Calculated properties

With r2SCAN with HSE06 band edges, we obtain for Li at the Be position (Li_Be) in BeCd2O3 in Cmc2_1 (Δμ at the growth limit of lowest defect ΔH_f) a formation energy with Fermi level in mid gap of 1.43 eV.

With hybrid DFT (HSE06), we obtain for the (11-20) surface of hexagonal K2SiF6 in P63mc (ending in 2 F over K2SiF2, from the bulk band edges) an ionization energy of 10.18 eV.

Calculations on a pair made of F at the N position and S at the N position (F_N–S_N) in GaN with hybrid DFT (HSE06) yield a net spin moment (charge +3) of 0 μB and a net spin moment (charge +1) of 0 μB.

With DFT (r2SCAN), we obtain for the Zn3Zr3N(110) surface in Fd-3m (terminated by half a layer of Zn over 2 Zr and, on the other side, terminated by half a layer of Zn over Zr2Zn3N) a mean surface energy of 1.98 J/m² and a mean tensile surface stress averaged over directions of 1.9 N/m.

Calculations on the (101) surface of SrMgO2 in Pnma (ending in Mg over O, from the bulk band edges) with DFT (r2SCAN) yield an ionization energy of 4.33 eV.

With r2SCAN+rVV10, we obtain for a self-trapped hole in Sr3AlP3 in Cmce (remark: no self-trapped carrier was found) a trapping energy of 0.00 eV.

With r2SCAN+rVV10, we obtain for the Bi2SeS2(010) surface in Immm (terminated by Bi2SeS2 over Bi2SeS2) a tensile surface stress averaged over directions of 0.0 N/m.

Calculations on a Cd-on-Tl antisite defect (Cd_Tl) in TlCdN3O6 in R3 with hybrid DFT (HSE06) yield a transition level above valence band (+1/0) of 2.80 eV, a transition level below conduction band (+1/0) of 1.06 eV, a transition level above valence band (0/-1) of 2.83 eV and a transition level below conduction band (0/-1) of 1.02 eV.

Calculations on a pair made of N at the O position and a vacancy on the Mg sublattice (N_O–V_Mg) in MgO with DFT (r2SCAN) (remark: N_O–v_Mg can rearrange into a lower defect) yield a lowest energy found relative to the nearest pair (charge -3, 3.64 Å apart) of -0.94 eV and a lowest energy found relative to the nearest pair (charge -3, 4.7 Å apart) of -0.98 eV.

With DFT (r2SCAN), we obtain for the V2MgO6(11-1) surface in C2/c (terminated by O over V) a surface energy of 0.56 J/m².

With r2SCAN with HSE06 band edges, we obtain for Al at the Zr position (Al_Zr) in ZrPtBa2O6 in Fm-3m (Δμ at the growth limit of lowest defect ΔH_f) (remark: further charges may be stable) a formation energy with Fermi level at valence band top (charge 0) of 2.11 eV and a formation energy with Fermi level at valence band top (charge -1) of 2.65 eV.

Calculations on a Sc-on-Mg antisite defect (Sc_Mg) in spinel Sc2MgSe4 in Fd-3m (Δμ at the growth limit of lowest defect ΔH_f) with r2SCAN with HSE06 band edges yield a formation energy with Fermi level at valence band top (charge +1) of -1.02 eV and a formation energy with Fermi level at valence band top (charge 0) of 0.98 eV.

With hybrid DFT (HSE06), we obtain for Ni at the Ge position (Ni_Ge) in K2GeAs2 in Ibam a transition level above valence band (0/-1) of 0.89 eV, a transition level below conduction band (0/-1) of 0.68 eV, a transition level above valence band (-1/-2) of 1.23 eV and a transition level below conduction band (-1/-2) of 0.34 eV.

With r2SCAN with HSE06 band edges, we obtain for P at the Se position (P_Se) in Mo2RuSe4 in P-1 (2i site, fractional coordinates 0.37, 0.63, 0.27, growth regime where this defect forms most readily) a formation energy with Fermi level in mid gap of 1.12 eV.

With r2SCAN+rVV10, we obtain for Pt2Te3S in C2/m an exfoliation energy of 18.1 meV/Å², an exfoliation energy of 77 meV/atom and an exfoliation energy from a better stacking of 20.1 meV/Å².

Calculations on the MnBaP2O7(010) surface in P2_1/c (terminated by P over O, from the bulk band edges) with hybrid DFT (HSE06) yield an ionization energy of 6.26 eV.

With r2SCAN+rVV10, we obtain for the AuBaAs(10-10) surface in P6_3/mmc (terminated by half a layer of Ba over AuAs) a surface energy of 1.08 J/m².

With r2SCAN with HSE06 band edges, we obtain for an interstitial H atom (H_i) in Sn7Ti3O20 in Cmmm (remark: further charges may be stable) a zero phonon line (hole capture at charge 0) of 3.18 eV, a relaxation energy (hole capture at charge 0) of 0.70 eV, a mean phonon energy (hole capture at charge 0) of 82 meV, a lower bound on the Huang Rhys factor (hole capture at charge 0) of 8.5, a classical barrier to nonradiative capture (hole capture at charge 0) of 2.20 eV and an emission peak if radiative (hole capture at charge 0) of 2.48 eV.

With hybrid DFT (HSE06), we obtain for the rock-salt ZnO(311) surface in Fm-3m (terminated by half a layer of O over Zn, from the bulk band edges) an ionization energy of 6.73 eV. In experiments on ZnO (P63mc), the ionisation energy is 7.92 eV.

With DFT (r2SCAN), we obtain for the Co3HfB2(0001) surface in P6/mmm (terminated by half a layer of HfB2 over 3 Co) a work function of 4.15 eV.

Calculations on interstitial Zr in ZrO2 in Pca21 with r2SCAN with HSE06 band edges (remark: further charges may be stable) yield a unpaired electrons (charge +4) of 0.00, a unpaired electrons (charge +3) of 1, a unpaired electrons (charge +1) of 1 and a unpaired electrons (charge 0) of 0.00.

Calculations on interstitial Ti in Si2ON2 in Cmc21 with r2SCAN with HSE06 band edges yield a unpaired electrons (charge +3) of 1, a unpaired electrons (charge +2) of 2, a unpaired electrons (charge +1) of 3, a unpaired electrons (charge 0) of 2, a unpaired electrons (charge -1) of 3 and a unpaired electrons (charge -2) of 0.00.

Calculations on P on Si's site in Ca3ZrSi2O9 in P21/c (site 4e at 0.4 0.14 0.81) with r2SCAN with HSE06 band edges (remark: further charges may be stable) yield a transition level above valence band (+1/0) of 4.90 eV, a transition level below conduction band (+1/0) of 1.44 eV, a transition level above valence band (0/-1) of 4.93 eV and a transition level below conduction band (0/-1) of 1.41 eV.

With r2SCAN with HSE06 band edges, we obtain for F at the O position (F_O) in VAlO4 in P-1 (lattice site 2i, frac. coords [0.25, 0.8, 0.53]) (remark: further charges may be stable) a transition level above valence band (+1/0) of 2.81 eV and a transition level below conduction band (+1/0) of 1.90 eV.

Calculations on the (001) surface of K2H7P3O9 in P-1 (ending in KO2 over K, from the bulk band edges) with hybrid DFT (HSE06) yield an ionization energy of 8.15 eV.

Calculations on the Al2InN3(100) surface in Cmc2_1 (terminated by Al over N, from the bulk band edges) with hybrid DFT (HSE06) yield an ionization energy of 6.46 eV.

With r2SCAN with HSE06 band edges, we obtain for Mg at the Li position (Mg_Li) in AlLiK2P2 in Ibam (Δμ at the growth limit of lowest defect ΔH_f) (remark: further charges may be stable) a formation energy with Fermi level at valence band top (charge +1) of -1.22 eV and a formation energy with Fermi level at valence band top (charge 0) of 1.35 eV.

With r2SCAN+U, we obtain for the FeZnF4(110) surface in Cmmm (terminated by F over Zn, from the bulk band edges) an electron affinity of 4.03 eV.

Calculations on the CoCrP(001) surface in Pnma (terminated by Cr over P, Co, Co and P) with DFT (r2SCAN) yield a work function of 4.26 eV.

Calculations on the ordered Sr0.25Ca0.75F2(110) surface in Pm-3m (terminated by SrCaF4 over Ca2F4, from the bulk band edges) with hybrid DFT (HSE06) yield an ionization energy of 8.41 eV.

Calculations on a random alloy of CdxZn1−xTe (x = 0.257) in F-43m with hybrid DFT (HSE06) yield a calculated band gap of 2.07 eV.

With r2SCAN+rVV10 with HSE06 band edges, we obtain for Ge on Te's site in Y4GeTe4 in C2/m (site 4i at 0.19 0 0.8) (remark: further charges may be stable) a unpaired electrons (charge -1) of 1.